DD-RSH-CAM run on diamond (C), point defect Agᵢ (remark: a lower state may be missing; not converged with the cell's size; this method missed its lab check on levels) finished: emission width at 300 K (hole capture at charge -1) = 0.30 eV